According to the Bethe-Salpeter equation (on r2SCAN's bands), rhombohedral Rb3NaEr2(IO3)F9 [R3m] (gap: G0W0) has a BSE binding energy of the lowest singlet exciton of 2.643 eV, an energy separation from S1 to the first bright excitonic state of 235 meV, an energy difference ΔE between the first non-dark singlet state and the lowest singlet state of 0.000 meV, a total oscillator strength of the first bright excitonic transition of 0.77 per nm³, an oscillator strength of the first bright exciton along its strongest polarization direction of 1.1 per nm³ and an energy of the lowest singlet exciton relative to the lowest triplet of 906.4 meV. According to DFT (r2SCAN), the (110) surface of Li5SiSb4 [P4/m] has a surface energy σ of 0.37 J m-2. According to rev-vdW-DF2, orthorhombic PtO2 [Cmce] has an enthalpy of formation of -0.56 eV per atom. As measured, PtO2 (phase not stated) has a formation enthalpy of -134 kJ/mol (298 K). At the Boltzmann equation in the hybrid HSE06 level, tetragonal ZnAl2GeN4 [I-42m] (temperature: 300) shows an orientationally averaged κph at T = 300 K from the BTE with HSE06 force constants of 80.38 W/m·K, a smallest eigenvalue of κ_lat (HSE06, phonon BTE, T = 300 K) of 76.32 W/m·K, a highest-to-lowest directional ratio of lattice thermal conductivity κl at 300 K obtained by solving the BTE with HSE06 of 1.08, a mean relative phonon linewidth at 300 K (BTE, HSE06) of 0.42 % and a ratio of coherences' conductivity κC to total lattice thermal conductivity at 300 K (Boltzmann equation, HSE06) of 0.22 %.